Computed values

When A15 V3Ir (Pm-3n) (r2SCAN structure) is calculated with LAK, the ρ₀λ product (constant mean free path approximation) is 14.4 ×10⁻¹⁶ Ω m².
When La$_{2}$Cu$_{2}$In (P4/mbm) (DFT-r2SCAN optimised crystal structure) is calculated with r2SCAN meta-GGA, the resistivity–mean free path product for transport along a, constant-λ approximation is 21.3 ×10⁻¹⁶ Ω m², the (ρ₀λ)_c, constant mean free path is 13.7 ×10⁻¹⁶ Ω m² and the resistivity scaling figure of merit ρλ (constant-λ approximation, from orientation-averaged σ) is 18.0 ×10⁻¹⁶ Ω m².
We ran HSE06 hybrid DFT on tetragonal YC2 (I4/mmm) (r2SCAN structure) and found that its resistivity–mean free path product for transport along a, constant-λ approximation is 12.7 ×10⁻¹⁶ Ω m², its (ρ₀λ)_c, constant mean free path is 8.16 ×10⁻¹⁶ Ω m² and its resistivity scaling figure of merit ρλ (constant-λ approximation, from orientation-averaged σ) is 10.7 ×10⁻¹⁶ Ω m².
We ran DFT (PBEsol) on Sc$_{4}$BCl$_{6}$ (Pbam) (structure optimized with r2SCAN, axes chosen so that b > a > c) and found that its resistivity–mean free path product for transport along a, constant-λ approximation is 209 ×10⁻¹⁶ Ω m², its ρ₀λ product along b (constant mean free path approximation) is 195 ×10⁻¹⁶ Ω m², its (ρ₀λ)_c, constant mean free path is 20.6 ×10⁻¹⁶ Ω m² and its resistivity scaling figure of merit ρλ (constant-λ approximation, from orientation-averaged σ) is 51.4 ×10⁻¹⁶ Ω m².